r²SCAN+rVV10 run on BaNiN (P42/mmc) finished: mass density = 6.35 g/cm^3, atomization energy per atom = 4.54 eV per atom, electronic DOS g(EF) = 0.41 per eV per atom